First-principles data

[DFT-r2SCAN] P42/nmc-phase ZrO2 (tetragonal), coherent with the (101) plane of the polar phase at -2% biaxial strain, in its own most stable orientation (remark: not checked against measurements): direction-averaged optical permittivity = 5.07
[DFT-r2SCAN] RhSi (space group Pnma), interstitial H: relaxation volume in a 192-site supercell = 2.9 Å3, nearest defect atom–Rh distance = 1.79 Å, Bader charge on the H point-defect atom = -0.10 e
[r²SCAN ΔSCF on r²SCAN+rVV10 geometries] clean Ir(111), Ga atom (bonded to 3 C) of intact adsorbed GaMe3, θ = 0.98 nm⁻² (remark: its lab check passed, but had no case like this; its calibration, in a metal, may not carry over; at best metastable, as a reacted form is lower; a charge-transfer final state, so the main line may lie higher): gallium 2p3/2 electron binding energy below the Fermi level after calibration against a single experimental peak = 1117.13 eV
[DFT-HSE06] V_O–H complex near the a-Al2O3/a-InGaZnO4 interface, in the amorphous InGaZnO4, 0.2 Å away from interface 1 (remark: one site in one model; the passivant doesn't stay bonded at the defect; its depth differs with its charge): total spin moment in charge state +2 = 1 μB, shortest bond length of the H atom, to O, charge state +2 = 0.972 Å, IAO-based partial atomic charge on H at total charge +2 = 0.40 e, highest Hirshfeld atomic spin density, on Ga, q = +2 = 0.47 μB
[HISS] oxygen vacancy (V_O) in amorphous indium gallium zinc oxide with In:Ga:Zn = 5:1:6, model 2 (162 atoms/cell), Fermi level at EC, reservoir ½O2 (remark: a learned potential made the glass; not checked against measurements; corrected for the glass's own relaxation): E_f + Em (lowest formation energy, long-range migration barrier), q = +2 = 4.06 eV
[HSE06 on r²SCAN geometries] amorphous In-Ga oxide (In:Ga = 1:1), O atom (bonded to 2 In and 1 Ga; 2.76 Å from the defect) at interstitial H (charge +1; as a hydroxyl; nearest metals In at 2.7 Å, In at 2.7 Å, In at 2.7 Å, Ga at 3.0 Å and In at 3.3 Å) (remark: such values missed their lab check; a learned potential made the glass): ¹⁷O quadrupolar coupling constant C_Q = -3.18 MHz
[RPBE ΔSCF on r²SCAN+rVV10 geometries] clean Mo(110), O atom (bonded to H and C, and to Mo of the surface; donating an H bond to O) of intact adsorbed acetylacetone (enol), θ = 0.89 nm⁻² (remark: its lab check passed, but had no case like this): oxygen 1s electron binding energy below the Fermi level after calibration against a single experimental peak = 532.73 eV
[ωB97M(2)//PBE0-D3(BJ)] the gas-phase reaction NbF5(py) → NbF5 + pyridine, py: pyridine (remark: not checked against measurements): bond dissociation energy at 298 K (as an enthalpy) = 131.0 kJ mol⁻¹
[r²SCAN+rVV10] polar orthorhombic (Pca21) Hf0.5Zr0.5O2 with Y on 12.5% of the cation sites and compensating vacancies on 3.12% of the O sites, (111) film at +2% biaxial strain, one quasi-random Hf14Zr14Y4O62 cell (remark: the polar phase is strongly distorted): mass density ρ = 7.642 g/cc, effective polar phonon frequency ω_eff = 246 cm-1
[transition-state theory on optB88-vdW//r²SCAN+rVV10] amorphous Si3N4 with 4.3 NH2 and 4.3 NH per nm², reaction MoO2Br2 → MoO2Br2* (in which the surface's Si-N bond parts) at a full inhibitor layer of acetic acid (bound by AcOH + NH2* → C2H3O2* + NH3; 4.3 per nm²), less one molecule per cell,, 1.16 nm² cell, gas at 10 Pa (remark: not checked against measurements; its edge-sharing tetrahedra may be unusually reactive; one patch of a glass that a learned potential made; the slab has a lower form; with estimated vibrations): log10(k/s⁻¹) from the adsorbed state at 400 °C = 4.3
[rev-vdW-DF2//r²SCAN+rVV10] fluorinated α-Al2O3(0001) with 15.3×10¹⁴ F/cm², ligand transfer F* + Si(CH3)4 → CH3* + SiF(CH3)3, which hands CH3 to a top Al atom (originally bonded to 3 O and 3 F), lateral cell area of 1.37 nm² (remark: r2SCAN+rVV10 missed its lab check on barriers; a surface atom is also pulled from its site): activation energy from the adsorbed state = 3.10 eV, ETS − E_separated reactants = 2.86 eV, reverse reaction barrier with the products still adsorbed = 1.31 eV, effective barrier including desorption, defined as the largest rise from any state to a later state = 3.10 eV
[RPBE//rev-vdW-DF2] Al(CH3CH(CH2)CH3) adsorbed on Al-terminated θ-CuAl2(001) (remark: the same calculation in rev-vdW-DF2 missed its lab check): ΔEf (vs. Al(s), CH4(g), H2(g)) = 3.17 eV
[PBE0-D3(BJ)] gaseous InF2Cl: total dipole moment = 1.22 D, energy of the highest occupied molecular orbital = -9.91 eV, calculated HOMO–LUMO gap = 6.70 eV, E_ZPVE = 11.9 kJ mol⁻¹, standard entropy S° at 298 K = 327 J/(mol K), harmonic frequency of the mode with the highest IR intensity = 625 cm-1
[rev-vdW-DF2] the reaction Ru(cymene)(tmm)(g) + 9 H2(g) + 3 NH3(g) → Ru(s) + 3 HCN(g) + 11 CH4(g), cymene: p-cymene, tmm: trimethylenemethane (remark: this method missed its lab check, putting depositions too far uphill): ΔE_elec of reaction = -4.74 eV, reaction free energy ΔG(T = 200 °C, pi = 1 bar for each gas) = -5.51 eV, reaction free energy ΔG(T = 300 °C, pi = 1 bar for each gas) = -5.84 eV, reaction free energy ΔG(T = 400 °C, pi = 1 bar for each gas) = -6.13 eV
[r²SCAN + T-matrix and Boltzmann transport] ZnInGaO4 (space group R3m), Sn on Zn's site, ordered model, charge +2, no free-carrier scattering, 1e20 defects/cm³, 300 K, relaxation-time approximation (remark: this method missed its lab check on dopants that give free carriers; the defect's scattering is probably a little low; the real, disordered material conducts heat much less well): phonon frequency f_50 at 50% of the accumulated κph = 1.5 THz, cutoff phonon mean free path for 50% accumulation of κ_lat = 240 nm
[DFT-r2SCAN] amorphous Ga-Zn oxide (Ga:Zn = 1:5), Zn atom (bonded to 3 O; to 4 O without the defect; 1.92 Å from the defect) at an O vacancy (charge 0; the missing O was bonded to 4 Zn; nearest metals Zn at 1.4 Å, Zn at 1.9 Å, Zn at 1.9 Å, Ga at 3.3 Å and Zn at 3.5 Å) (remark: not checked against measurements; a learned potential made the glass; with the core hole its sign may differ): Zn 1s BE shift (initial state only) vs. mean Zn BE of the defect-free film = 0.43 eV, initial-state Zn 1s core-level binding energy shift relative to the same atom in the defect-free structure = 0.55 eV
[DFT-PBEsol] P substituting for Ti at the coincidence interface of C54 TiSi2(001) with Ti-terminated TiN(111), one solute per 1.38 nm² of interface, 7:19 surface-cell match, rotation angle 4.2°, TiN under -3.1% and -3.6% in-plane strain, a shortest, c longest (remark: not checked against measurements; an idealized interface, with no sites tried inside the TiN; the host has moments that may be an artifact; the interface was relaxed in a higher electronic state): impurity segregation energy at the most favourable site with respect to a substitutional lattice site in bulk TiSi2 (negative = exothermic) = -3.45 eV
[transition-state theory on ωB97M-V//r²SCAN+rVV10] amorphous Ta2O5 surface bearing 4.7 OH groups per nm², reaction O-H* + Ru(acac)2(CO)2 → O-Ru(acac)(CO)2* + Hacac (Ru(acac)2(CO)2 = bis(acetylacetonato)dicarbonylruthenium), 10 Pa gas pressure, 1.27 nm² cell (remark: r2SCAN+rVV10 missed its lab check on sticking probabilities; crowded by its periodic images; one patch of a glass that a learned potential made; the saddle may be that of another motion; the slab has a lower form): log10 of the net rate per site in s⁻¹ at 150 °C, ignoring competing reactions = -3.1, log10 of the net rate per site in s⁻¹ at 250 °C, ignoring competing reactions = -0.7, log10 of the net rate per site in s⁻¹ at 350 °C, ignoring competing reactions = -1.2, log10 of the net rate per site in s⁻¹ at 450 °C, ignoring competing reactions = -1.6
[DFT-HSE06] Pca2₁ HfO2 with 3.12% Sc on cation sites and 1.56% F on anion sites, zero external stress, random alloy modelled by one Hf31ScO63F SQS (remark: not checked against measurements): calculated energy band gap (counting any defect levels) = 6.10 eV
[ωB97M-V/SMD//B3LYP-D4] cleavage of the Al–O bond by HCl in water for the AlF2(H2O)-OAl(OH)2(H2O) cluster model of Al2O3, 3 extra explicit H2O, [preassociated etchant] = 1 M, via initial coordination of the entering group to the metal (remark: this method missed its lab check; includes the metal's uptake of water; the metal may hold too few waters; forms with a further bridge, which can be much lower, were left out): free energy of the pre-reaction complex with respect to the isolated reactants at 25 °C = -41.1 kJ mol⁻¹, G(TS1) − G(separated reactants) for Al–Cl formation at 25 °C = -13.0 kJ mol⁻¹, relative Gibbs energy ΔG of the intermediate (bond uncleaved, incoming non-water group bound to the metal, 25 °C, separated reactants as zero) = -33.6 kJ mol⁻¹, ΔG(isolated reactants → transition state 2) for cleavage of the Al–O bond at 25 °C = 3.5 kJ mol⁻¹, product-complex free energy at 25 °C, referenced to the free reactants = -2.8 kJ mol⁻¹
[r²SCAN-D4//ωB97X-D3(BJ)] the gas-phase dissociative electron attachment e⁻ + SiCl3(NEt2) → SiCl3⁻ + NEt2 (remark: not checked against measurements): 0 K thermochemical limit for the reaction = 1.07 eV
[r²SCAN+rVV10] amorphous Si28B24N54C8H10 cell representing SiBCN with 8 at.% H, reaction B-N + H2O → B-OH + H-N of one molecule with one B-N bond, at one 1.44 Å bond picked for a low product, with the attacked B bonded to 2 N and 1 C, and the leaving N to 1 H and 2 B at angles of 104° and 114° to the bond (remark: barely checked against measurements; the glass is a bond-switching model; this glass's gap and easiest reactions may be those of defects; probably about 0.2 eV too low, to judge by coupled cluster on molecules): E(TS) − E(free molecule) − E(empty glass) = 1.13 eV, reaction barrier measured from the molecule's most stable state beside the bond = 1.37 eV
[RPBE//r²SCAN+rVV10] clean Cu(111), reaction SiPh(OMe)3 → SiPh(OMe)2* + OMe* (SiPh(OMe)3 = trimethoxy(phenyl)silane), lateral cell area: 1.48 nm² (remark: r2SCAN+rVV10 missed its lab check on barriers): activation barrier from the adsorbed state = 1.28 eV, energy of the transition state with respect to the separated reactants = 3.02 eV
[HSE06 on r²SCAN geometries] In-Zn-O in the amorphous phase (In:Zn at. ratio 1:1), O atom (bonded to 2 In and 2 Zn; 3.27 Å from the defect) (the higher in coupling of 2 such) at an O vacancy holding one H (charge +1; as H on metal; the missing O was bonded to 3 In and 1 Zn; nearest metals In at 2.0 Å, In at 2.3 Å, In at 2.5 Å, Zn at 2.6 Å and Zn at 2.6 Å) (remark: such values missed their lab check; a learned potential made the glass): ¹⁷O quadrupolar coupling constant C_Q = 2.72 MHz
[HSE06 on r²SCAN+rVV10 geometries] brookite TiO2 with 1 Al for Ti and 1 Sb for Ti in 8 formula units, lowest arrangement found, stress-free (remark: the same calculation in r2SCAN+rVV10 missed its lab check; these methods wrongly put other TiO2 phases below rutile; the brookite cell's phonons weren't tested): energy difference ΔE relative to the rutile structure = 7.6 meV per formula unit
[HSE06 on r²SCAN geometries] amorphous In-Ga-Zn oxide (In:Ga:Zn = 1:3:6), O atom (bonded to 3 Zn; 3.41 Å from the defect) at an O vacancy (charge 0; the missing O was bonded to 2 Ga and 2 Zn; nearest metals Ga at 1.4 Å, Ga at 1.6 Å, Zn at 2.1 Å, Zn at 2.5 Å and Zn at 3.3 Å) (remark: such values missed their lab check; a learned potential made the glass): ¹⁷O quadrupolar coupling constant C_Q = 4.56 MHz
[DFT-r2SCAN] amorphous In2O3, In atom (bonded to 6 O; 3.72 Å from the defect) at an O vacancy holding one H (charge +1; as H on metal; the missing O was bonded to 4 In; nearest metals In at 1.9 Å, In at 2.2 Å, In at 2.3 Å, In at 2.5 Å and In at 3.7 Å) (remark: such values missed their lab check, which had only other elements; a learned potential made the glass): quadrupole coupling constant C_Q of ¹¹⁵In = -130 MHz, quadrupolar asymmetry parameter ηQ = 0.45
[r²SCAN+rVV10] a free-standing (001) film of 6 cation layers cut from polar orthorhombic (Pca21) Hf0.5Zr0.5O2, polar axis c, Hf and Zr in alternate planes, with 1 × (F⁻ added on the positive face and H⁺ added on the negative face) per 26 Å² cell (remark: not checked against measurements): ⟨q_Bader⟩ of cations in cation layer 1 (numbered from the surface that P points to) = 2.64 e, ⟨q_Bader⟩ of cations in cation layer 2 (numbered from the surface that P points to) = 2.67 e, ⟨q_Bader⟩ of cations in cation layer 3 (numbered from the surface that P points to) = 2.67 e, ⟨q_Bader⟩ of cations in cation layer 4 (numbered from the surface that P points to) = 2.67 e, ⟨q_Bader⟩ of cations in cation layer 5 (numbered from the surface that P points to) = 2.67 e, ⟨q_Bader⟩ of cations in cation layer 6 (numbered from the surface that P points to) = 2.62 e
[DD-r²SCAN + one-dimensional multiphonon theory with HSE06 coupling] wurtzite gallium nitride (space group P63mc), V(N)–Cd(Ga), total magnetization (μB): 1 for q = +1, 0 for q = 0 (remark: one charge is never the lowest (negative U); other routes probably dominate; such values missed their lab check badly, and real capture can be far faster): direct NMP electron capture cross section, 300 K, charge state +1 = 6.9e-24 cm²
[HSE06 on r²SCAN geometries] Ge-doped InGaZnO4 (R3m, 25% of Ga sites substituted, 3.1×10²¹ cm⁻³), crystalline, Ga and Zn in distinct layers, ordered neutral dopants, lattice constants fixed at pristine r2SCAN values, SOC neglected (remark: not checked against measurements): free-electron count per dopant = 1, calculated band gap Eg of the undoped host = 2.996 eV
[a mean-field microkinetic model on optB88-vdW//rev-vdW-DF2 (worse than guessing on published processes)] thermal ALD of Rh on Rh(211) from Rh(CH2CHCHCH2)Cp, then N2H4, doses: 10 Pa for 2 s then 100 Pa for 10 s, with 5 s purges (remark: this model missed its lab check; every site acts as a step edge in the model; the precursor already loosens a ligand as it lands; the model has no sink for the precursor's carbon, so any that stays limits growth; self-limited growth): net growth per cycle (GPC) of Rh at 400 °C = 2.3 atoms/nm²
[transition-state theory on HSE06-D3(BJ)//r²SCAN+rVV10] H-covered Si(111), reaction SnCl4(g) + H* → SnCl3* + HCl(g) (exchange with a surface group; the two bonds swap partners) at a surface Si atom, 1.15 nm² cell (remark: not checked against measurements; other bonds change too): common logarithm of the rate coefficient in s⁻¹ for reaction from the adsorbed state at T = 800 °C = 4.9, common logarithm of the rate coefficient in s⁻¹ for reaction from the adsorbed state at T = 1000 °C = 6.1